First-principles data

DD-r2SCAN run on ZrSiO4 (space group I41/amd), P on Si's site next to Y on Zr's site, in its lowest form at each charge (remark: not checked against measurements) finished: relaxation volume (charge 0) = 6.1 Å³, slope of the formation energy with tensile biaxial strain in the (001) plane (charge 0) = -171 meV/%, slope of the formation energy with tensile strain under uniaxial stress along [100] (charge 0) = -81 meV/%
DFT (r2SCAN) run on wurtzite AlN, C_{N}-C_{N} pair, most stable geometry for each charge state (remark: not checked against measurements) finished: relaxation volume (charge 0) = 6.2 Å³, slope of the formation energy with tensile biaxial strain in the (001) plane (charge 0) = -245 meV/%, slope of the formation energy with tensile strain under uniaxial stress along [100] (charge 0, minimum over orientations) = -103 meV/%, slope of the formation energy with tensile strain under uniaxial stress along [100] (charge 0, maximum over orientations) = -79 meV/%
DFT (r2SCAN) run on theta-Al2O3 (space group C2/m), F_{O}-F_{O} pair, most stable geometry for each charge state (remark: the pair may not be bound; not checked against measurements) finished: relaxation volume (charge +2, Fermi level at the valence band top) = 3.4 Å³, relaxation volume (charge +2, Fermi level at the conduction band bottom) = 17.8 Å³, slope of the formation energy with tensile biaxial strain in the (001) plane (charge +2, Fermi level at the valence band top) = -62 meV/%, slope of the formation energy with tensile strain under uniaxial stress along [100] (charge +2, Fermi level at the valence band top) = 20 meV/%
DFT (r2SCAN) run on diamond (C), C_{i}-As_{C} pair, most stable geometry for each charge state finished: relaxation volume (charge -1, Fermi level at the valence band top) = 21.5 Å³, relaxation volume (charge -1, Fermi level at the conduction band bottom) = 20.7 Å³, slope of the formation energy with tensile biaxial strain in the (001) plane (charge -1, Fermi level at the valence band top, minimum over orientations) = -1324 meV/%, slope of the formation energy with tensile biaxial strain in the (001) plane (charge -1, Fermi level at the valence band top, maximum over orientations) = -597 meV/%, slope of the formation energy with tensile strain under uniaxial stress along [110] (charge -1, Fermi level at the valence band top, minimum over orientations) = -727 meV/%, slope of the formation energy with tensile strain under uniaxial stress along [110] (charge -1, Fermi level at the valence band top, maximum over orientations) = -250 meV/%
hybrid DFT (HSE06) run on Si-I, Te_{Si}-Bi_{Si} pair, most stable geometry for each charge state (remark: the pair may not be bound) finished: relaxation volume (charge +3, Fermi level at the valence band top) = 28.9 Å³, relaxation volume (charge +3, Fermi level at the conduction band bottom) = 20.3 Å³, slope of the formation energy with tensile biaxial strain in the (001) plane (charge +3, Fermi level at the valence band top) = -222 meV/%, slope of the formation energy with tensile strain under uniaxial stress along [110] (charge +3, Fermi level at the valence band top, minimum over orientations) = -111 meV/%, slope of the formation energy with tensile strain under uniaxial stress along [110] (charge +3, Fermi level at the valence band top, maximum over orientations) = -97 meV/%
DFT (PBEsol) run on ZB GaAs, V_{As}-Se_{As} pair, in the energetically most favorable arrangement on its migration route (remark: the pair may not be bound; a rival form or path lies close; the same calculation in r2SCAN missed its lab check) finished: relaxation volume (charge +2, Fermi level at the valence band top) = -3.9 Å³, relaxation volume (charge +2, Fermi level at the conduction band bottom) = 30.4 Å³
hybrid DFT (HSE06) run on m-HfO2, H_{i}-Ta_{Hf} pair, most stable geometry for each charge state (remark: not checked against measurements) finished: relaxation volume (charge -1, Fermi level at the valence band top) = 0.7 Å³, relaxation volume (charge -1, Fermi level at the conduction band bottom) = 0.6 Å³